Task: estimate the DFT-HSE06 result for an In atom (bonded to 1 N at 2.10 Å and 4 O at 2.14 to 2.18 Å; bonded to the added N; 0.1 Å into the amorphous InGaZnO4 from the interface) at an O vacancy with added N (charge 0; spin moment 1 μB; 1.8 Å into the amorphous SiO2 from the interface) in a stack of a-SiO2/a-InGaZnO4 stack (model 2) (remark: one small model of the interface).
Answer: ground-state intrinsic atomic orbital (IAO) charge on the indium atom 1.19 e